r2SCAN run on BaGa2PdZn (I-4m2, no. 119) finished: σ_abs/V for a small spherical nanoparticle in water at λ = 400–700 nm = 24 μm²/μm³, σ_abs/V for a small spherical nanoparticle in water at λ = 700–1350 nm = 5.3 μm²/μm³
r2SCAN run on potarite (HgPd) (P4/mmm, no. 123) finished: σ_abs/V for a small spherical nanoparticle in water at λ = 400–700 nm = 22 μm²/μm³, σ_abs/V for a small spherical nanoparticle in water at λ = 700–1350 nm = 6.4 μm²/μm³